Computed values

Task: estimate the scalar-relativistic r2SCAN result for an isolated pair of neutral Fe and Os atoms (lowest electronic state found, the interaction energy over the bare nuclei's repulsion) (remark: not checked against measurements; lacks spin-orbit coupling, which matters here).
Answer: screening function (1.6 Å apart) 0.000129, screening function (1.8 Å apart) -7.5e-05 and screening function (2 Å apart) -0.000187

Task: estimate the scalar-relativistic r2SCAN result for a pair of neutral Ne and Mn atoms in vacuum (lowest-energy state found, ratio of the interatomic potential to the unscreened nuclear repulsion) (remark: not checked against measurements).
Answer: screening function (0.125 Å apart) 0.420, screening function (0.15 Å apart) 0.365, screening function (0.2 Å apart) 0.277, screening function (0.25 Å apart) 0.216, screening function (0.3 Å apart) 0.174 and screening function (0.35 Å apart) 0.143

Q: What does scalar-relativistic r2SCAN give for a pair of neutral In and Te atoms in vacuum (lowest-energy state found, ratio of the interatomic potential to the unscreened nuclear repulsion) (remark: not checked against measurements)?
A: The screening function (2.4 Å apart) is -0.000163.

Q: What does scalar-relativistic r2SCAN give for a pair of neutral Ne and Hf atoms in vacuum (lowest-energy state found, ratio of the interatomic potential to the unscreened nuclear repulsion) (remark: not checked against measurements)?
A: The screening function (0.6 Å apart) is 0.0330 and the screening function (0.7 Å apart) is 0.0218.

Task: estimate the scalar-relativistic r2SCAN result for an isolated pair of neutral H and Pd atoms (lowest electronic state found, the interaction energy over the bare nuclei's repulsion) (remark: not checked against measurements).
Answer: screening function (0.25 Å apart) 0.227, screening function (0.3 Å apart) 0.187, screening function (0.35 Å apart) 0.153, screening function (0.4 Å apart) 0.123, screening function (0.45 Å apart) 0.0990 and screening function (0.5 Å apart) 0.0791

Q: What does scalar-relativistic r2SCAN give for a pair of neutral Fe and Pd atoms in vacuum (lowest-energy state found, ratio of the interatomic potential to the unscreened nuclear repulsion) (remark: not checked against measurements)?
A: The screening function (0.3 Å apart) is 0.134, the screening function (0.35 Å apart) is 0.105, the screening function (0.4 Å apart) is 0.0836, the screening function (0.45 Å apart) is 0.0673, the screening function (0.5 Å apart) is 0.0551 and the screening function (0.6 Å apart) is 0.0354.

Task: estimate the scalar-relativistic r2SCAN result for an isolated pair of neutral Fe and Rh atoms (lowest electronic state found, the interaction energy over the bare nuclei's repulsion) (remark: not checked against measurements).
Answer: screening function (0.25 Å apart) 0.175, screening function (0.3 Å apart) 0.135, screening function (0.35 Å apart) 0.106, screening function (0.4 Å apart) 0.0839, screening function (0.45 Å apart) 0.0674 and screening function (0.5 Å apart) 0.0550

Task: estimate the scalar-relativistic r2SCAN result for a pair of neutral V and Rh atoms in vacuum (lowest-energy state found, ratio of the interatomic potential to the unscreened nuclear repulsion) (remark: not checked against measurements; r2SCAN's free V atom has a configuration that isn't the lowest in CCSD(T)).
Answer: screening function (0.9 Å apart) 0.0105, screening function (1 Å apart) 0.00690, screening function (1.1 Å apart) 0.00445, screening function (1.2 Å apart) 0.00276, screening function (1.3 Å apart) 0.00159 and screening function (1.4 Å apart) 0.000799